Computed values

r²SCAN+rVV10 gives a surface Ru atom (bonded to 2 H and 9 Ru, and to Hf of the adsorbate; level with the adsorbate-free surface's top heavy atom; one of 2 alike) beside intact adsorbed Hf(NMe2)4 on (0001) surface of ruthenium with every fcc hollow occupied by one hydrogen atom (θ = 0.99 nm⁻²) (remark: partly dissociated, with a bond stretched by over 18%; a bond of the surface opens) a smallest bond length d(Ru–H) of 1.78 Å, a longest Ru–H bond length of 1.80 Å, a shortest Ru–Ru bond of 2.63 Å, a maximum Ru–Ru bond length of 2.73 Å and a bond length between surface Ru and adsorbate Hf of 3.09 Å.